First-principles data

crystal & system & method & remark & threshold displacement energy (for any lasting damage) [eV] & threshold displacement energy (for a Frenkel pair, not necessarily of the struck atom) [eV] \\
\hline
Si3N4 & silicon recoil atom, β-Si3N4 structure, bonded to 4 N, 182-atom cell at 0 K, kicked about 3° off the line of one of its bonds, away from that neighbour, 68° from pointing at a bonded neighbour, 87° from the c axis, on a line that passes 1.4 Å from the N atom 4.8 Å ahead & r2SCAN molecular dynamics & not checked against measurements & 37.4 & 37.4 \\